Calculated properties

[r2SCAN meta-GGA] trigonal V2NbTaC2 (P3m1): formation enthalpy = -0.58 eV per atom
[AM05] trigonal BiMgKBr6 (P312): formation enthalpy = -1.47 eV per atom
[HSE06 hybrid DFT] pyrite-type PbO2 (Pa-3): formation enthalpy = -0.69 eV per atom [experiment: PbO2 (tetragonal, P42/mnm): formation enthalpy = -276.6 kJ/mol (293 K)]
[r2SCAN meta-GGA] monoclinic ZnMgGe2O6 (C2/c): formation enthalpy = -2.05 eV per atom
[DFT-LDA] rhombohedral Al9LaSr2 (R-3m): formation enthalpy = -0.31 eV per atom
[DFT (PBEsol)] monoclinic InRb2CsBrCl3 (Pm): formation enthalpy = -1.65 eV per atom
[SevenNet-0 (machine-learned potential)] tetragonal Ti3TaC2N2 (P4/mmm): formation enthalpy = -1.28 eV per atom
[DFT (PBEsol)] tetragonal Cs2AsCl5 (I4mm): formation enthalpy = -1.46 eV per atom